First-principles data

DFT-PBEsol gives Pt3Sb2Zn3 (space group Pmm2) (at 2 GPa) a density of states within about 0.2 eV of the Fermi level of 0.392 states/eV per atom.
CHGNet 0.3.0 (machine-learned potential) predicts that CInTi2 MAX phase (at 9 GPa) (remark: without LO-TO splitting) has a highest zone-center phonon of 562 cm-1.
DFT-PBE predicts that GeSi (space group P6_3/mmc) (remark: doubtful: it includes the strain energy of another functional's geometry) has an energy relative to the Cm structure of 344.5 meV/atom.
HSEsol gives MoPtSeTe3 (space group P3m1) a calculated band gap of 0.00 eV.
DFT-r2SCAN predicts that Ga2In2Se3Te (space group P3m1) (remark: doubtful: it includes the strain energy of another functional's geometry) has a formation energy of -0.57 eV/atom.
DFT-PBEsol gives a free-standing 2D crystal of S6Sn2V (strained +1% along both in-plane axes) a mean distance to the nearest neighbour of 2.458 Å, a height between the outermost atoms of 2.990 Å, a shortest distance from Sn to its first shell of neighbours of 2.539 Å and a longest distance from Sn to its first shell of neighbours of 2.612 Å.
MEAM (force field) gives Co5Pd3 (space group Pm) (-0.5% (100) biaxial strain) an energy relative to the unstrained cell of 0.711 meV/atom and a mean in-plane stress, positive in tension of -1.815 GPa.
DFT (LDA) gives tetragonal hafnium(IV) oxide (remark: doubtful: it includes the strain energy of another functional's geometry) an energy relative to the fluorite structure of -15.52 meV/atom.